Pt3PdGeSi3 in Pm (+4.5% (100) biaxial strain, out-of-plane dimension fixed) was studied in PBEsol, where its density of states within about 0.2 eV of the Fermi energy equals 0.319 states/eV per atom, its strain energy equals 65.70 meV per atom and its average in-plane stress (σxx + σyy)/2 (tensile > 0) equals 13.66 GPa.
TaNbIr2 in P4/mmm (biaxial ε∥ = +1.6%, (001) plane) was studied in optB88-vdW, where its density of states within about 0.2 eV of the Fermi energy equals 0.826 states/eV per atom, its strain energy equals 10.57 meV per atom and its average in-plane stress (σxx + σyy)/2 (tensile > 0) equals 6.525 GPa.
Within PBEsol, PbSi3C2Ge2 in P3m1 is found to have a density of states within about 0.2 eV of the Fermi energy of 0.209 states/eV per atom.
NbAl3 in I4/mmm was studied in revTPSS, where its density of states within about 0.2 eV of the Fermi energy equals 0.350 states/eV per atom.